Relaxed structures from a DFT study of interstitial H in amorphous Ga-Sn oxide (Ga:Sn = 1:1)

They can include metastable forms and reference structures, such as a clean host or a free molecule. Learned potentials proposed many of the starting structures, and made any amorphous part.

A periodic cell (Ga28HO98Sn28, charge +1), relaxed in r2SCAN:
155
Lattice="12.3987 0 0 0 12.3987 0 0 0 12.3987" pbc="T T T"
H 5.961 10.572 0.054
O 0.524 10.893 0.139
O 12.126 5.908 0.208
Sn 3.509 9.948 0.304
O 9.358 4.883 0.419
Ga 11.27 10.069 0.363
Ga 3.007 4.487 0.546
Sn 1.148 7.37 0.65
Sn 6.244 0.849 0.67
O 1.358 3.674 0.773
Sn 9.343 2.742 0.901
O 11.293 3.131 0.866
Ga 1.358 12.289 0.918
O 9.542 0.691 0.985
O 7.358 2.526 1.029
O 7 9.528 1.201
Ga 5.815 8.034 1.277
O 11.955 8.542 1.31
O 7.11 5.175 1.435
O 2.292 8.805 1.449
O 2.915 11.493 1.536
O 4.986 2.05 1.71
O 4.436 4.641 1.689
Ga 6.088 3.639 1.851
Sn 12.345 4.699 1.855
O 8.871 7.717 1.924
O 0.41 0.987 1.974
O 10.816 10.705 2.147
O 4.682 9.682 2.175
O 7.066 12.287 2.164
O 1.461 6.06 2.291
Sn 8.907 5.687 2.374
Ga 9.397 11.914 2.447
O 5.536 7.1 2.84
O 9.243 3.676 2.863
O 10.945 5.861 2.864
Sn 6.38 10.619 2.961
Sn 11.932 9.376 3.127
Ga 3.983 2.04 3.208
Ga 4.771 5.446 3.282
Sn 3.067 10.523 3.338
O 2.63 3.25 3.362
Sn 1.159 1.931 3.495
O 12.188 3.46 3.494
O 8.449 10.604 3.472
O 9.927 0.805 3.6
O 0.914 10.768 3.62
O 6.042 4.101 3.723
Sn 8.578 8.581 3.712
O 2.852 0.628 3.765
Ga 2.049 6.847 3.936
O 0.456 7.856 3.991
O 4.87 11.349 4.078
O 8.341 6.593 4.246
O 6.674 8.992 4.221
Ga 10.497 3.534 4.271
O 10.47 8.508 4.34
O 3.001 8.671 4.311
O 3.721 6.274 4.476
O 5.174 1.739 4.565
Ga 5.155 7.843 4.631
Sn 11.504 6.585 4.813
Ga 6.585 2.963 5.134
O 0.517 1.159 5.231
O 1.022 5.795 5.216
O 7.756 1.48 5.437
O 10.416 5.036 5.381
O 2.749 11.102 5.432
Sn 4.155 0.268 5.506
Sn 9.696 0.55 5.492
Sn 0.621 11.527 5.545
O 10.325 2.452 5.795
O 7.906 4.221 5.931
Ga 7.665 6.025 5.917
O 5.904 6.58 5.935
O 11.051 11.497 5.875
O 4.787 9.061 6.084
O 0.725 9.576 6.162
Sn 2.757 9.176 6.349
O 3.13 1.69 6.631
Ga 1.765 5.16 6.75
O 11.4 7.254 6.756
O 5.858 2.655 6.865
Ga 9.352 3.563 6.944
O 3.549 4.771 6.945
O 5.576 12.015 6.89
Ga 1.18 1.631 6.965
O 0.987 3.461 7.097
O 8.692 12.187 7.082
O 2.772 7.309 7.188
Sn 7.075 1.072 7.306
O 1.364 12.209 7.334
Ga 4.161 3.075 7.381
Ga 11.941 8.919 7.398
O 8.549 6.789 7.464
O 7.693 9.718 7.586
Sn 4.671 6.444 7.692
Sn 5.584 10.01 7.682
Ga 10.314 6.293 7.935
O 10.564 4.473 8.033
O 3.438 10.187 7.987
O 8.479 2.481 8.157
Ga 9.151 10.775 8.171
O 11.982 1.664 8.294
O 10.421 9.435 8.26
O 5.825 8.013 8.412
O 0.956 5.538 8.483
O 5.693 5.078 8.611
Ga 7.67 8.089 8.573
O 0.854 8.908 8.696
Sn 12.325 3.664 8.832
Ga 2.385 11.476 8.806
O 4.159 2.868 9.183
O 6.735 1.063 9.264
Sn 1.617 7.226 9.3
Ga 11.736 0.27 9.496
O 11.059 6.894 9.533
O 5.959 10.523 9.53
O 9.903 11.928 9.546
O 3.604 0.235 9.57
O 3.521 6.798 9.592
O 0.76 11.526 9.685
Ga 7.873 2.514 9.9
O 1.31 2.745 10.105
Ga 5.09 4.204 10.14
Ga 10.383 8.577 10.084
O 8.492 8.777 10.1
O 8.762 5.597 10.349
Sn 5.55 12.196 10.33
Sn 3.149 1.918 10.673
O 11.546 4.027 10.659
O 6.769 3.618 10.826
Ga 0.896 10.005 10.813
O 11.448 9.786 10.89
O 2.745 10.231 10.903
O 1.127 7.999 11.11
O 11.454 0.875 11.239
O 9.098 2.14 11.228
O 5.409 5.641 11.342
Sn 10.553 5.746 11.286
Ga 4.107 6.881 11.324
Sn 9.386 0.081 11.458
O 4.963 1.256 11.545
O 3.72 3.648 11.497
O 7.343 12.367 11.574
Sn 7.372 5.398 11.751
O 10.095 7.692 11.845
Sn 0.212 2.483 11.856
O 1.842 1.175 12.046
O 4.653 8.34 12.242
O 2.697 6.195 12.304
O 7.071 7.326 12.315
O 9.421 10.533 12.346
O 5.2 11.169 12.275
Sn 8.463 8.714 12.376

A periodic cell (Ga28HO98Sn28, charge +1), relaxed in HSE06:
155
Lattice="12.3987 0 0 0 12.3987 0 0 0 12.3987" pbc="T T T"
H 5.942 10.565 0.05
O 0.505 10.902 0.12
O 12.111 5.903 0.212
Sn 3.504 9.926 0.32
O 9.369 4.869 0.431
Ga 11.272 10.049 0.353
Ga 3.011 4.475 0.552
Sn 1.145 7.351 0.636
Sn 6.249 0.865 0.667
O 1.349 3.682 0.767
Sn 9.35 2.736 0.904
O 11.294 3.122 0.86
Ga 1.35 12.285 0.903
O 9.528 0.68 0.992
O 7.369 2.526 1.038
O 6.993 9.516 1.18
Ga 5.827 8.021 1.266
O 11.969 8.538 1.308
O 7.124 5.164 1.432
O 2.283 8.773 1.424
O 2.882 11.46 1.541
O 5 2.059 1.714
O 4.439 4.642 1.697
Ga 6.096 3.639 1.863
Sn 12.34 4.696 1.851
O 8.858 7.698 1.911
O 0.425 0.969 1.989
O 10.838 10.692 2.138
O 4.669 9.693 2.183
O 7.006 12.28 2.154
O 1.437 6.064 2.291
Sn 8.919 5.681 2.367
Ga 9.434 11.896 2.452
O 5.556 7.107 2.837
O 9.26 3.681 2.859
O 10.947 5.849 2.866
Sn 6.37 10.609 2.942
Sn 11.952 9.372 3.115
Ga 3.994 2.031 3.206
Ga 4.787 5.461 3.277
O 2.631 3.222 3.351
Sn 3.077 10.562 3.362
O 8.442 10.582 3.407
Sn 1.165 1.922 3.489
O 12.193 3.451 3.48
O 9.908 0.777 3.622
O 6.041 4.102 3.73
Sn 8.581 8.575 3.681
O 0.91 10.758 3.653
O 2.871 0.616 3.757
Ga 2.046 6.859 3.929
O 0.456 7.864 4.001
O 4.882 11.348 4.088
O 8.348 6.596 4.234
O 6.689 8.995 4.203
Ga 10.512 3.558 4.272
O 10.471 8.508 4.3
O 2.989 8.709 4.315
O 3.728 6.311 4.447
O 5.175 1.743 4.572
Ga 5.17 7.855 4.63
Sn 11.508 6.6 4.806
Ga 6.586 2.967 5.146
O 0.55 1.16 5.226
O 1.024 5.816 5.224
O 10.431 5.058 5.372
O 2.754 11.125 5.441
Sn 4.166 0.275 5.506
Sn 9.696 0.567 5.509
O 7.759 1.492 5.462
Sn 0.623 11.534 5.559
O 10.313 2.465 5.787
O 7.907 4.232 5.943
Ga 7.668 6.035 5.908
O 5.905 6.59 5.933
O 11.063 11.541 5.898
O 4.797 9.083 6.076
O 0.742 9.598 6.195
Sn 2.77 9.192 6.34
O 3.145 1.695 6.631
Ga 1.76 5.157 6.749
O 11.384 7.27 6.741
O 5.856 2.652 6.871
O 3.544 4.781 6.939
O 5.58 12.024 6.885
Ga 1.197 1.642 6.96
Ga 9.338 3.553 6.956
O 0.991 3.464 7.114
O 8.697 12.203 7.092
O 2.806 7.337 7.189
Sn 7.069 1.072 7.315
O 1.369 12.228 7.335
Ga 4.165 3.09 7.388
Ga 11.947 8.916 7.407
O 8.546 6.797 7.459
O 7.69 9.745 7.606
Sn 4.67 6.457 7.685
Sn 5.581 10.021 7.677
Ga 10.312 6.291 7.917
O 10.568 4.471 8.017
O 3.438 10.206 7.973
O 8.464 2.479 8.17
Ga 9.163 10.789 8.174
O 12 1.674 8.317
O 10.424 9.444 8.261
O 5.828 8.023 8.384
O 0.959 5.548 8.48
O 5.656 5.079 8.604
Ga 7.669 8.105 8.56
O 0.85 8.879 8.703
Sn 12.325 3.667 8.836
Ga 2.382 11.489 8.799
O 4.143 2.871 9.189
O 6.726 1.051 9.269
Sn 1.632 7.219 9.302
Ga 11.742 0.278 9.513
O 11.023 6.88 9.529
O 5.933 10.537 9.516
O 3.591 0.234 9.599
O 3.525 6.807 9.596
O 9.91 11.928 9.569
O 0.753 11.509 9.671
Ga 7.862 2.497 9.913
O 1.311 2.764 10.118
Ga 5.088 4.201 10.14
Ga 10.375 8.564 10.079
O 8.487 8.756 10.101
Sn 5.54 12.19 10.344
O 8.756 5.574 10.381
Sn 3.145 1.921 10.681
O 11.547 4.039 10.651
O 6.767 3.619 10.822
Ga 0.897 9.994 10.811
O 11.457 9.748 10.892
O 2.736 10.211 10.93
O 1.131 7.968 11.102
O 11.451 0.897 11.243
O 9.082 2.119 11.243
O 5.411 5.635 11.336
Sn 10.543 5.742 11.29
Ga 4.102 6.869 11.331
Sn 9.378 0.073 11.47
O 3.726 3.635 11.506
O 4.958 1.243 11.554
O 7.336 12.368 11.58
Sn 0.21 2.497 11.848
Sn 7.364 5.388 11.76
O 10.081 7.681 11.844
O 1.831 1.188 12.046
O 2.695 6.176 12.306
O 7.075 7.314 12.311
O 4.642 8.318 12.261
O 9.425 10.516 12.331
O 5.181 11.151 12.261
Sn 8.456 8.705 12.362

A periodic cell (Ga28HO98Sn28, charge -1), relaxed in r2SCAN:
155
Lattice="12.3987 0 0 0 12.3987 0 0 0 12.3987" pbc="T T T"
O 9.468 10.5 0.003
O 0.552 10.877 0.112
O 12.131 5.902 0.223
Sn 3.594 10.044 0.248
O 9.342 4.867 0.422
Ga 11.309 10.044 0.384
Ga 2.998 4.491 0.569
Sn 6.088 0.76 0.666
Sn 1.173 7.37 0.66
O 1.35 3.666 0.791
Sn 9.287 2.722 0.89
O 11.26 3.126 0.863
Ga 1.36 12.271 0.922
O 9.545 0.682 1.018
O 7.299 2.466 1.008
O 7.005 9.475 1.215
Ga 5.781 8.066 1.255
O 11.973 8.515 1.342
O 7.099 5.147 1.441
O 2.325 8.844 1.371
O 2.89 11.483 1.573
O 4.874 2.077 1.66
O 4.436 4.667 1.691
Ga 6.063 3.598 1.822
Sn 12.321 4.67 1.867
O 8.884 7.642 1.896
O 0.411 0.982 1.963
O 4.694 9.669 2.148
O 11.023 10.767 2.171
O 6.876 0.021 2.28
O 1.456 6.036 2.297
Sn 8.896 5.636 2.4
Ga 9.641 11.964 2.501
O 9.218 3.619 2.844
O 10.938 5.85 2.85
O 5.562 7.125 2.852
Sn 6.409 10.635 2.875
O 8.531 10.532 3.055
Ga 3.957 2.047 3.208
Sn 11.978 9.326 3.175
Ga 4.812 5.457 3.282
Sn 3.083 10.478 3.328
O 2.592 3.243 3.379
Sn 1.148 1.893 3.517
O 12.158 3.396 3.489
O 10.098 0.918 3.638
Sn 8.61 8.589 3.633
O 6.044 4.082 3.706
O 0.956 10.712 3.666
O 2.85 0.619 3.772
Ga 2.048 6.776 3.962
O 0.446 7.769 4.04
O 4.869 11.293 4.076
Ga 10.45 3.219 4.244
O 6.745 9.059 4.212
O 8.372 6.595 4.253
O 10.473 8.499 4.325
O 3.021 8.636 4.305
O 3.726 6.235 4.474
O 5.148 1.749 4.561
Ga 5.209 7.888 4.618
Sn 11.479 6.448 4.816
Ga 6.564 2.958 5.146
H 8.581 11.368 5.073
O 1.015 5.706 5.227
O 0.548 1.125 5.264
O 10.422 4.844 5.314
O 2.765 11.08 5.447
Sn 4.174 0.242 5.486
Sn 9.562 0.326 5.484
O 7.703 1.498 5.483
Sn 0.649 11.494 5.595
O 10.257 2.28 5.849
O 7.889 4.222 5.927
Ga 7.673 6.021 5.914
O 5.916 6.598 5.914
O 11.119 11.435 5.976
O 4.815 9.071 6.071
O 0.752 9.515 6.161
Sn 2.781 9.163 6.343
O 3.131 1.663 6.623
O 11.351 7.202 6.731
Ga 1.761 5.102 6.768
O 5.828 2.675 6.878
Ga 9.363 3.519 6.903
O 3.552 4.764 6.938
O 5.582 12.026 6.889
Ga 1.193 1.578 7.006
O 1.006 3.409 7.14
O 2.791 7.301 7.175
Sn 7.077 1.118 7.362
Ga 4.13 3.054 7.373
Ga 11.906 8.894 7.357
O 1.417 12.169 7.378
O 8.757 12.36 7.395
O 8.542 6.781 7.474
O 7.707 9.733 7.574
Sn 4.675 6.449 7.679
Sn 5.599 10.04 7.673
O 10.583 4.446 8.006
Ga 10.292 6.259 7.967
O 3.457 10.157 7.993
O 8.405 2.601 8.197
Ga 9.145 10.791 8.229
O 12.001 1.626 8.346
O 10.406 9.412 8.263
O 5.828 8.025 8.391
O 0.953 5.514 8.482
O 5.7 5.111 8.625
Ga 7.671 8.108 8.562
O 0.807 8.864 8.68
Sn 12.315 3.627 8.855
Ga 2.417 11.422 8.885
O 4.106 2.92 9.176
O 6.712 1.072 9.308
Sn 1.603 7.207 9.29
O 11.062 6.875 9.539
O 5.977 10.541 9.514
O 3.607 0.241 9.591
Ga 11.736 0.239 9.554
O 3.508 6.79 9.587
O 0.751 11.488 9.699
O 9.959 11.836 9.67
Ga 7.841 2.505 9.94
O 1.306 2.741 10.14
Ga 5.078 4.22 10.144
Ga 10.378 8.56 10.086
O 8.491 8.788 10.096
O 8.771 5.606 10.357
Sn 5.539 12.172 10.399
Sn 3.173 1.929 10.692
O 11.537 4.024 10.67
O 6.767 3.662 10.832
Ga 0.901 9.963 10.811
O 2.749 10.193 10.829
O 11.466 9.725 10.918
O 1.129 7.963 11.104
O 9.092 2.115 11.242
O 11.466 0.872 11.289
O 5.395 5.658 11.344
Sn 10.553 5.739 11.309
Ga 4.093 6.895 11.319
O 5.058 1.445 11.435
Sn 9.353 0.046 11.51
O 3.674 3.699 11.484
O 7.343 12.338 11.616
Sn 7.366 5.412 11.755
O 10.078 7.681 11.844
Sn 0.214 2.463 11.888
O 1.87 1.169 12.068
O 4.65 8.366 12.2
O 2.705 6.201 12.324
O 7.06 7.324 12.301
O 5.031 11.417 12.266
Sn 8.449 8.718 12.391

A periodic cell (Ga28HO98Sn28, charge -1), relaxed in HSE06:
155
Lattice="12.3987 0 0 0 12.3987 0 0 0 12.3987" pbc="T T T"
O 0.524 10.894 0.093
O 12.121 5.899 0.219
Sn 3.594 10.031 0.263
O 9.353 4.852 0.435
Ga 11.305 10.025 0.371
Ga 3.006 4.485 0.571
Sn 1.176 7.357 0.646
Sn 6.095 0.752 0.663
O 1.344 3.68 0.778
Sn 9.3 2.709 0.9
O 11.266 3.12 0.855
Ga 1.353 12.272 0.904
O 9.548 0.666 1.013
O 7.317 2.452 1.023
O 7.02 9.458 1.223
Ga 5.79 8.063 1.254
O 11.993 8.512 1.334
O 2.324 8.821 1.342
O 7.113 5.127 1.44
O 2.86 11.456 1.575
O 4.902 2.06 1.678
O 4.442 4.643 1.701
Ga 6.079 3.581 1.839
Sn 12.318 4.67 1.857
O 8.886 7.627 1.889
O 0.424 0.965 1.975
O 4.692 9.686 2.154
O 11.012 10.733 2.158
O 1.437 6.039 2.292
O 6.869 12.388 2.26
Sn 8.912 5.632 2.387
Ga 9.64 11.938 2.498
O 9.24 3.629 2.845
O 10.945 5.841 2.849
O 5.561 7.129 2.845
Sn 6.408 10.622 2.877
O 8.525 10.52 3.071
Ga 3.96 2.029 3.208
Sn 11.995 9.324 3.154
Ga 4.828 5.462 3.273
Sn 3.096 10.519 3.349
O 2.588 3.211 3.365
Sn 1.145 1.884 3.51
O 12.164 3.396 3.476
O 10.089 0.875 3.635
Sn 8.61 8.577 3.61
O 6.047 4.079 3.715
O 0.953 10.701 3.689
O 2.86 0.605 3.77
Ga 2.043 6.771 3.952
O 0.462 7.787 4.042
O 4.882 11.304 4.085
O 8.367 6.592 4.235
O 6.75 9.046 4.195
Ga 10.468 3.299 4.265
O 10.48 8.484 4.282
O 3.045 8.67 4.308
O 3.726 6.252 4.441
O 5.138 1.756 4.574
Ga 5.197 7.901 4.612
Sn 11.487 6.486 4.802
H 8.578 11.369 5.096
Ga 6.562 2.958 5.161
O 1.013 5.729 5.233
O 0.572 1.126 5.257
O 10.437 4.9 5.313
Sn 4.18 0.249 5.494
Sn 9.557 0.332 5.474
O 7.698 1.503 5.504
O 2.77 11.098 5.452
Sn 0.646 11.498 5.602
O 10.234 2.304 5.824
O 7.892 4.231 5.94
Ga 7.67 6.029 5.902
O 5.909 6.604 5.908
O 11.125 11.469 5.984
O 4.827 9.093 6.074
O 0.77 9.536 6.191
Sn 2.796 9.179 6.337
O 3.142 1.668 6.628
O 11.343 7.222 6.718
Ga 1.755 5.102 6.765
O 5.827 2.668 6.887
Ga 9.337 3.495 6.928
O 3.544 4.771 6.936
O 5.579 12.03 6.892
Ga 1.203 1.589 6.997
O 1.004 3.415 7.149
O 2.825 7.325 7.172
Sn 7.071 1.109 7.37
Ga 4.134 3.067 7.38
Ga 11.916 8.892 7.37
O 1.416 12.186 7.373
O 8.766 12.379 7.398
O 8.54 6.79 7.463
O 7.702 9.762 7.605
Sn 4.676 6.462 7.67
Sn 5.594 10.047 7.679
Ga 10.293 6.255 7.939
O 10.58 4.439 7.991
O 3.452 10.176 7.984
O 8.384 2.589 8.218
Ga 9.163 10.809 8.22
O 10.411 9.424 8.264
O 12.016 1.637 8.36
O 5.834 8.03 8.37
O 0.954 5.525 8.476
O 5.667 5.113 8.615
Ga 7.673 8.12 8.552
O 0.808 8.835 8.686
Sn 12.314 3.632 8.854
Ga 2.408 11.438 8.872
O 4.097 2.922 9.182
O 6.694 1.054 9.309
Sn 1.617 7.199 9.294
O 11.021 6.86 9.531
O 5.931 10.544 9.518
O 3.588 0.244 9.615
Ga 11.743 0.249 9.565
O 3.511 6.802 9.59
O 0.742 11.471 9.681
O 9.965 11.843 9.685
Ga 7.818 2.482 9.96
O 1.309 2.765 10.145
Ga 5.075 4.223 10.142
Ga 10.371 8.548 10.081
O 8.486 8.759 10.1
O 8.759 5.585 10.392
Sn 5.517 12.167 10.411
Sn 3.17 1.937 10.696
O 11.537 4.038 10.659
O 6.758 3.661 10.833
Ga 0.903 9.959 10.814
O 11.476 9.687 10.917
O 2.742 10.192 10.859
O 1.139 7.939 11.097
O 11.47 0.902 11.282
O 9.075 2.098 11.255
O 5.399 5.66 11.336
Sn 10.54 5.734 11.311
Ga 4.096 6.897 11.323
O 5.047 1.432 11.447
Sn 9.342 0.04 11.514
O 3.679 3.694 11.487
O 7.335 12.341 11.612
Sn 7.356 5.4 11.769
O 10.068 7.67 11.844
Sn 0.215 2.482 11.873
O 1.861 1.186 12.064
O 4.654 8.362 12.211
O 2.717 6.194 12.334
O 7.063 7.311 12.312
O 5.021 11.418 12.273
Sn 8.445 8.703 12.38
O 9.464 10.481 12.376

A periodic cell (Ga28HO98Sn28, charge +1), relaxed in r2SCAN:
155
Lattice="12.3987 0 0 0 12.3987 0 0 0 12.3987" pbc="T T T"
Sn 8.513 8.66 0.029
O 12.17 5.916 0.215
O 0.53 10.924 0.154
Sn 3.643 10.045 0.268
O 9.362 4.851 0.425
Ga 11.309 10.037 0.389
Ga 3.017 4.515 0.559
Sn 6.024 0.763 0.698
Sn 1.216 7.399 0.683
O 1.37 3.683 0.787
Sn 9.3 2.698 0.925
O 11.271 3.12 0.866
Ga 1.399 12.296 0.949
O 9.602 0.657 1.009
O 7.299 2.419 1.014
Ga 5.829 8.085 1.291
O 12.017 8.535 1.342
O 7.13 9.478 1.32
O 7.123 5.114 1.439
O 2.368 8.886 1.432
O 2.946 11.511 1.58
O 4.871 2.054 1.704
O 4.456 4.634 1.687
Ga 6.083 3.584 1.833
Sn 12.344 4.701 1.857
O 8.954 7.667 1.94
O 0.434 1.013 1.97
O 4.747 9.666 2.14
O 7.022 12.287 2.141
O 10.817 10.652 2.169
O 1.484 6.057 2.298
Sn 8.905 5.649 2.394
Ga 9.45 11.9 2.482
O 5.569 7.101 2.846
O 9.224 3.636 2.874
O 10.945 5.829 2.877
Sn 6.401 10.624 2.978
Sn 11.926 9.335 3.174
Ga 3.965 2.098 3.27
Ga 4.818 5.439 3.273
Sn 3.05 10.401 3.286
O 2.608 3.301 3.416
Sn 1.158 1.945 3.516
O 12.174 3.454 3.496
O 8.469 10.63 3.518
O 9.951 0.815 3.618
O 0.911 10.733 3.61
O 6.04 4.046 3.715
Sn 8.577 8.575 3.692
O 2.838 0.679 3.805
Ga 2.064 6.787 3.967
O 0.459 7.809 4.014
O 4.832 11.302 4.052
O 8.334 6.576 4.246
Ga 10.488 3.492 4.282
O 2.998 8.615 4.313
O 6.694 8.998 4.252
O 10.459 8.478 4.364
O 3.755 6.239 4.478
O 5.192 1.703 4.569
Ga 5.192 7.817 4.644
Sn 11.504 6.543 4.832
Ga 6.596 2.925 5.149
O 0.497 1.147 5.237
O 1.028 5.753 5.234
O 10.398 5.005 5.382
O 2.735 11.062 5.408
Sn 4.14 0.225 5.478
Sn 9.699 0.523 5.507
O 7.761 1.437 5.459
Sn 0.628 11.509 5.53
O 10.318 2.427 5.818
O 7.903 4.193 5.947
Ga 7.688 6.003 5.928
O 5.929 6.565 5.943
O 11.056 11.465 5.857
O 4.786 9.032 6.088
O 0.721 9.552 6.155
Sn 2.754 9.152 6.349
O 3.135 1.657 6.633
Ga 1.787 5.146 6.773
O 11.402 7.216 6.771
O 5.868 2.61 6.886
O 3.57 4.747 6.941
O 5.571 11.98 6.879
Ga 1.186 1.618 6.957
Ga 9.339 3.528 6.971
O 1.006 3.447 7.115
O 8.71 12.156 7.102
O 2.787 7.278 7.174
Sn 7.072 1.017 7.33
O 1.352 12.191 7.327
Ga 4.165 3.045 7.371
Ga 11.952 8.884 7.399
O 8.558 6.77 7.483
O 7.701 9.702 7.626
Sn 4.682 6.431 7.684
Sn 5.591 9.985 7.686
O 10.561 4.449 8.046
Ga 10.316 6.272 7.968
O 3.437 10.18 7.976
O 8.461 2.439 8.179
Ga 9.17 10.747 8.19
O 11.993 1.657 8.287
O 10.442 9.41 8.276
O 5.836 7.997 8.417
O 0.975 5.519 8.507
O 5.722 5.083 8.602
Ga 7.681 8.066 8.604
O 0.877 8.877 8.681
Sn 12.331 3.653 8.842
Ga 2.372 11.454 8.79
O 4.163 2.889 9.177
O 6.773 0.935 9.311
Sn 1.619 7.21 9.335
Ga 11.77 0.257 9.466
O 5.912 10.507 9.541
O 3.545 0.27 9.557
O 3.53 6.796 9.6
O 11.095 6.88 9.55
O 9.952 11.907 9.55
O 0.763 11.497 9.682
Ga 7.837 2.445 9.915
O 1.303 2.733 10.12
Ga 5.113 4.221 10.13
Ga 10.412 8.565 10.102
O 8.518 8.753 10.126
Sn 5.397 12.162 10.323
O 8.794 5.638 10.371
Sn 3.156 1.969 10.678
O 11.549 4.009 10.672
O 6.803 3.64 10.799
O 11.482 9.773 10.914
Ga 0.931 10.018 10.857
O 2.776 10.258 10.894
O 1.164 8.017 11.137
O 11.496 0.873 11.222
O 9.043 2.042 11.254
O 5.44 5.658 11.326
Sn 10.585 5.734 11.312
Ga 4.152 6.916 11.321
O 5.091 1.426 11.414
Sn 9.542 0.056 11.479
O 3.701 3.711 11.477
O 7.438 12.173 11.642
Sn 7.394 5.393 11.758
Sn 0.23 2.481 11.89
O 10.153 7.686 11.87
H 7.344 11.291 12.042
O 1.883 1.186 12.066
O 4.716 8.385 12.21
O 2.756 6.241 12.34
O 5.119 11.407 12.252
O 7.097 7.307 12.362
O 9.454 10.507 12.352

A periodic cell (Ga28HO98Sn28, charge +1), relaxed in HSE06:
155
Lattice="12.3987 0 0 0 12.3987 0 0 0 12.3987" pbc="T T T"
Sn 8.506 8.65 0.014
O 0.512 10.934 0.135
O 12.156 5.913 0.217
Sn 3.638 10.03 0.281
O 9.372 4.838 0.438
Ga 11.311 10.018 0.379
Ga 3.022 4.504 0.563
Sn 6.022 0.761 0.692
Sn 1.217 7.384 0.671
O 1.361 3.693 0.778
Sn 9.304 2.692 0.93
O 11.273 3.11 0.859
Ga 1.39 12.294 0.934
O 9.595 0.65 1.017
O 7.309 2.41 1.022
Ga 5.835 8.079 1.282
O 12.032 8.531 1.337
O 7.124 9.47 1.293
O 7.137 5.098 1.436
O 2.364 8.86 1.403
O 2.917 11.483 1.585
O 4.888 2.047 1.712
O 4.46 4.621 1.694
Ga 6.093 3.574 1.844
Sn 12.34 4.698 1.851
O 8.937 7.65 1.929
O 0.45 0.995 1.989
O 4.738 9.673 2.144
O 6.979 12.276 2.135
O 10.838 10.641 2.159
O 1.462 6.063 2.298
Sn 8.917 5.641 2.386
Ga 9.481 11.881 2.487
O 5.583 7.104 2.838
O 9.241 3.639 2.872
O 10.948 5.819 2.877
Sn 6.397 10.611 2.96
Sn 11.945 9.331 3.158
Ga 3.974 2.087 3.268
Ga 4.833 5.448 3.263
Sn 3.064 10.438 3.312
O 2.609 3.276 3.404
Sn 1.166 1.937 3.513
O 12.181 3.447 3.482
O 8.465 10.602 3.462
O 9.932 0.784 3.64
O 0.91 10.722 3.64
O 6.041 4.045 3.72
Sn 8.582 8.565 3.667
O 2.854 0.671 3.804
Ga 2.062 6.797 3.96
O 0.461 7.818 4.023
O 4.845 11.302 4.058
O 8.34 6.576 4.235
O 6.707 8.994 4.229
Ga 10.504 3.519 4.285
O 10.463 8.478 4.323
O 2.991 8.648 4.314
O 3.762 6.271 4.446
O 5.192 1.709 4.578
Ga 5.202 7.825 4.641
Sn 11.509 6.559 4.824
O 0.525 1.148 5.233
Ga 6.597 2.928 5.161
O 1.031 5.774 5.243
O 10.416 5.028 5.374
O 2.742 11.082 5.413
Sn 4.149 0.233 5.478
Sn 9.702 0.541 5.526
O 7.764 1.45 5.485
Sn 0.631 11.514 5.543
O 10.308 2.442 5.812
Ga 7.69 6.013 5.921
O 5.929 6.572 5.94
O 11.069 11.506 5.882
O 7.905 4.204 5.96
O 4.797 9.056 6.078
O 0.74 9.573 6.187
Sn 2.768 9.166 6.341
O 3.148 1.662 6.632
Ga 1.782 5.143 6.773
O 11.387 7.233 6.756
O 5.866 2.608 6.892
O 3.564 4.756 6.937
O 5.574 11.988 6.874
Ga 1.2 1.628 6.952
Ga 9.325 3.518 6.985
O 1.006 3.451 7.13
O 8.714 12.172 7.111
O 2.821 7.303 7.172
Sn 7.065 1.019 7.339
O 1.358 12.207 7.325
Ga 4.167 3.057 7.377
Ga 11.959 8.882 7.408
O 8.555 6.778 7.479
O 7.697 9.729 7.647
Sn 4.681 6.443 7.677
Sn 5.587 9.995 7.681
Ga 10.314 6.271 7.95
O 10.564 4.447 8.032
O 3.435 10.197 7.963
O 8.446 2.436 8.192
Ga 9.182 10.761 8.191
O 12.01 1.666 8.308
O 10.445 9.419 8.277
O 5.839 8.007 8.39
O 0.978 5.529 8.505
O 5.689 5.087 8.598
Ga 7.68 8.082 8.592
O 0.874 8.847 8.687
Sn 12.329 3.657 8.845
Ga 2.366 11.465 8.781
O 4.147 2.892 9.181
O 6.757 0.927 9.314
Sn 1.634 7.202 9.337
Ga 11.774 0.263 9.482
O 11.058 6.867 9.547
O 5.878 10.52 9.53
O 3.527 0.272 9.58
O 3.534 6.805 9.604
O 9.958 11.906 9.571
O 0.755 11.48 9.666
Ga 7.824 2.429 9.929
O 1.303 2.755 10.131
Ga 5.109 4.218 10.13
Ga 10.405 8.554 10.098
O 8.514 8.732 10.128
Sn 5.375 12.16 10.331
O 8.787 5.614 10.404
Sn 3.147 1.975 10.682
O 11.549 4.02 10.665
O 6.799 3.641 10.795
O 11.493 9.735 10.915
Ga 0.934 10.009 10.855
O 2.769 10.249 10.917
O 1.172 7.99 11.13
O 11.49 0.889 11.226
O 9.031 2.026 11.266
O 5.44 5.653 11.324
Sn 10.573 5.729 11.317
Ga 4.149 6.907 11.327
O 5.082 1.417 11.419
Sn 9.539 0.053 11.491
O 3.703 3.701 11.483
O 7.435 12.17 11.652
Sn 7.384 5.383 11.768
Sn 0.225 2.496 11.879
O 10.14 7.676 11.87
O 1.868 1.199 12.063
H 7.335 11.293 12.051
O 4.71 8.375 12.218
O 2.76 6.226 12.346
O 9.461 10.492 12.336
O 5.098 11.413 12.252
O 7.099 7.295 12.359
